Simulation summary

Crystal; Symmetry; Theory; Remark; Highest zone-center phonon frequency [cm⁻¹]
Hf2Sn3S10; P-3m1; optPBE-vdW; without LO-TO splitting; 345